Calculated properties

r2SCAN gives a (11-20)-oriented surface of IrSb2Sc6 in P-62m (terminated by 2 Sc over IrSb2 and, on the other side, terminated by Sc over 2 Sc) a surface energy averaged over both terminations of 1.08 J/m² and an average tensile surface stress (τ11 + τ22)/2 of 0.8 N/m. r2SCAN with HSE06 band edges predicts that the point defect In_Cd in CdK2O6Se2 in R-3m (optimal growth conditions for forming the defect) (remark: further charges may be stable) has a formation energy at the VBM for charge state +1 of -2.34 eV. HSE06 predicts that the (S_As + N_As) complex in zinc-blende AsGa has a binding energy of the complex (Fermi level at the valence band maximum, positive means attraction) of 0.00 eV, a binding energy of the complex (Fermi level in the middle of the gap, positive means attraction) of 0.00 eV and a binding energy of the complex (neutral defects, positive means attraction) of 0.00 eV. r2SCAN gives the neutral point defect V_Rh in CsCl-type MnRh (at the Rh-rich extreme) an E_f of 1.3 eV. r2SCAN predicts that a (100)-oriented surface of BeF4Rb2 in Pnma (terminated by Rb over F, from the bulk band edges) has an ionisation energy of 6.8 eV. HSE06 predicts that the point defect Si_V in tetragonal scheelite BiO4V has a (+/-) defect level above the top of the valence band of 0.62 eV and a (+/-) defect level below the bottom of the conduction band of 2.67 eV. r2SCAN with HSE06 band edges gives Se vacancy in Zn5Se4S in R3m (site 3a at 0 0 0.95) (remark: further charges may be stable) a (2+/0) defect level above the top of the valence band of 1.28 eV, a (2+/0) defect level below the bottom of the conduction band of 1.18 eV, a (0/2-) defect level above the top of the valence band of 2.22 eV and a (0/2-) defect level below the bottom of the conduction band of 0.23 eV. r2SCAN gives maricite-type AgMgO4V an energy above the convex hull of 11 meV/atom, a cohesion energy of 5.17 eV/atom and a ρ of 4.90 g cm⁻³. r2SCAN+U predicts that the (010) surface of AgNiF3 in Cmcm (ending in Ag over 2 F, from the bulk band edges) has an ionisation energy of 5.3 eV. r2SCAN predicts that a random alloy of Ni3Si0.25Ga0.75 in Pm-3m has an enthalpy of formation of -0.3 eV/atom. HSE06 predicts that the (102) surface of příbramite (CuSbSe2) in Pnma (ending in Se over 2 Cu, from the bulk band edges) has a conduction band minimum below the vacuum level of 4.0 eV. In experiments on CuSbSe2 (Pnma), the electron affinity is 3.84 eV (hydrazine solution-processed film, from valence band edge plus gap). r2SCAN predicts that a dilute solid solution of arsenic in Ge3La2Zn6 in P-62m (remark: it replaces Ge; with a chemical potential of -0.32 eV for the replaced atom) has an enthalpy of dissolution of the solute from its elemental form of -0.52 eV. r2SCAN predicts that a (100)-oriented surface of Ca2O8Ti3 in C2/m (terminated by Ca over 4 O) has an outward displacement of the outermost Ca atoms relative to the slab centre of -0.40 Å. r2SCAN gives a (0001)-oriented surface of AgAl2CuO4 in P-6m2 (terminated by a half-occupied layer of Ag over O) an electron work function of 3.8 eV. r2SCAN with HSE06 band edges gives Al on Hf's site in Hf3ZrO8 in P1 (site 1a at 0 0 0, in the growth that favours it most) (remark: further charges may be stable) a formation energy at the VBM for charge state +1 of 1.68 eV, a formation energy at the VBM for charge state 0 of 2.81 eV and a formation energy at the VBM for charge state -1 of 3.87 eV. r2SCAN with HSE06 band edges predicts that the point defect C_O in N2O3Zr3 in Cmcm (4c site at fractional coordinates (0, 0.75, 0.25), growth optimized for forming this defect) (remark: further charges may be stable) has a defect formation energy E^f for a mid-gap Fermi level of 3.46 eV.